Ba3BeO3(O2) in P21/m by r2SCAN → computed Eg^dir 2.82 eV
K7AgV8Te8O48 in P-3, (10-11) surface by r2SCAN → γ_surf 0.44 J m⁻²
Ba2WO2N2 in Pnma by r2SCAN → atomic volume 18.9 Å³ per atom
lithium strontium gallium nitride LiSrGaN2 in P21/c by HSE06 → computed energy gap 3.06 eV